When SiCl(OH)⁺ formation from gaseous SiCl2(OH)⁺ by neutral loss of Cl is calculated with ωB97M-V//ωB97X-D3(BJ) (remark: not checked against measurements), the D(0 K) is 4.61 eV.
When the gas-phase dissociation CH2FCN⁻ (much stretched) → CH2F⁻ + CN (parent molecule: fluoroacetonitrile) is calculated with ωB97M-V//ωB97X-D3(BJ) (remark: not checked against measurements), the D(0 K) is 5.02 eV.
When IrCl(CO)⁺ formation via neutral loss of CO from IrCl(CO)2⁺ in the gas phase is calculated with ωB97M-V//ωB97X-D3(BJ) (remark: not checked against measurements), the D(0 K) is 2.20 eV.
We ran ωB97M-V//ωB97X-D3(BJ) on the gas-phase reaction Sc(NH2)2⁻ → Sc(NH2) + NH2⁻ (remark: not checked against measurements) and found that its D(0 K) is 3.75 eV.
We ran ωB97M-V//ωB97X-D3(BJ) on the gas-phase dissociation Hf(MeCp)Me(OMe)⁺ → HfMe(OMe) + MeCp⁺ (remark: not checked against measurements; a ground state's spin is unsure) and found that its D(0 K) is 6.67 eV.
We ran ωB97M-V//ωB97X-D3(BJ) on the gas-phase dissociation In(iPr)2⁺ → In(iPr)⁺ + iPr (remark: not checked against measurements) and found that its D(0 K) is 1.82 eV.
When the gas-phase dissociation WO(NH2)2⁺ → W(NH2)2 + O⁺ is calculated with ωB97M-V//ωB97X-D3(BJ) (remark: not checked against measurements; a ground state's spin is unsure), the D(0 K) is 14.61 eV.
We ran ωB97M-V//ωB97X-D3(BJ) on the gas-phase dissociation AlMe2(SiCl3)⁺ (rearranged) → AlMe(SiCl3)⁺ + CH3 (remark: not checked against measurements) and found that its D(0 K) is 1.75 eV.
When the gas-phase dissociation GaBr3(PMe3)⁻ → GaBr2(PMe3)⁻ + Br is calculated with ωB97M-V//ωB97X-D3(BJ) (remark: not checked against measurements), the D(0 K) is 2.31 eV.
We ran ωB97M-V//ωB97X-D3(BJ) on the gas-phase fragmentation of C2H3F⁺ to F⁺ and neutral C2H3 (parent molecule: fluoroethylene) (remark: not checked against measurements) and found that its D(0 K) is 12.70 eV.
When the gas-phase dissociation AlMe(NEt2)⁺ → AlMe + NEt2⁺ (rearranged) is calculated with ωB97M-V//ωB97X-D3(BJ) (remark: not checked against measurements), the D(0 K) is 1.70 eV.
We ran ωB97M-V//ωB97X-D3(BJ) on the dissociation of gaseous CF3COOH⁻ into CF3CO⁻ and OH (parent molecule: trifluoroacetic acid) (remark: not checked against measurements; the ion is at best metastable) and found that its D(0 K) is 3.03 eV.